Simulation summary

compound, symmetry, method, volume [Å³/atom]
cubic aluminum monophosphide, "Pm-3n, no. 223", r2SCAN meta-GGA, 25.3
La16SmIr15O48, P-1, r²SCANh, 12.8
monoclinic N5 Tb4 Zr2, "C2/m, no. 12", r2SCAN meta-GGA, 15.2
orthorhombic N8 Si5 Sr2, "Pnma, no. 62", r²SCAN+rVV10, 12.1